DFT results

2H-MoTe2, (11-20)-plane biaxial strain: +1.5% | rVV10 (remark: doubtful) | CBM effective mass: 0.58 m₀
InGaO3 (space group No. 36), (010)-plane biaxial strain: +1% | LAK | CBM effective mass: 0.26 m₀
SrSnO3 (space group Imma), +1% biaxial strain in the (100) plane | LMBJ | CBM effective mass: 0.37 m₀
Ba2SiO4 (space group P21/m), -3.6% biaxial strain in the (100) plane, other dimensions held | DFT-LDA | CBM effective mass: 0.45 m₀
GeSi5 (space group P2/c), +2% biaxial strain in the (001) plane | MS2 | CBM effective mass: 0.29 m₀
Ag2HfBr5I (space group No. 107) | TASK (remark: doubtful) | CBM effective mass: 2.36 m₀
C23H12F3NO6Se4 (space group No. 2) | MS-B86bl (remark: doubtful) | CBM effective mass: 6.35 m₀
COSe (space group No. 160), (10-10)-plane biaxial strain: +3% | TASK (remark: doubtful) | CBM effective mass: 3.37 m₀
C12H6N2O2S2 (space group No. 14), pressure: 2 GPa | rev-vdW-DF2 (remark: doubtful) | CBM effective mass: 2.21 m₀
GaAl5P5As (space group P3m1), -3.6% biaxial strain in the (0001) plane | DFT (PBEsol) | CBM effective mass: 0.31 m₀
H3PO4 (space group No. 8), pressure: 1 GPa | DFT-LDA (remark: doubtful: it relaxed to a cell whose proportions differ from the given one's by over 8%) | CBM effective mass: 0.48 m₀
In2GaPAs2 (space group No. 6) | r2SCAN+rVV10 (remark: doubtful: the gap is so narrow that the bands may be inverted) | CBM effective mass: 0.03 m₀